Simulation summary

We ran r2SCAN with HSE06 band edges on substitutional zirconium on the yttrium site (Zr<sub>Y</sub>) in triclinic GaAg<sub>2</sub>YS<sub>4</sub> (space group P1) (position 1a, x/a = 0.38, y/b = 0.59, z/c = 0.97) and found that its number of unpaired electrons (q = +1) is 0.00 and its number of unpaired electrons (q = 0) is 1.